Compound	Symmetry	System	Functional	Result
chromium(I) fluoride (CrF)	No. 62	-	r2SCAN+U	average volume per atom 14 Å³ per atom
Na7BiSn2O10	No. 5	-	r2SCAN+rVV10	shear modulus 55 GPa; Young's modulus 136 GPa
ThScPt2	No. 225	(110) facet	r²SCAN	surface energy σ 0.8 J/m²
CaTiN2	No. 59	-	r²SCAN	mass density 3.60 g/cm3; signed distance to the hull of all other phases (positive above) -93 meV atom⁻¹; cohesive energy of the solid 5.73 eV/atom